Calculated properties

C on O's site in wurtzite ZnO (space group P63mc) (charge 0, spin 1, about C1 symmetry) was studied in r²SCAN on HSE06 geometries, where its combined contribution of all carbon atoms to the net spin magnetisation equals 1.20 electrons, its combined contribution of all oxygen atoms to the net spin magnetisation equals 0.39 electrons and its combined contribution of all zinc atoms to the net spin magnetisation equals 0.41 electrons.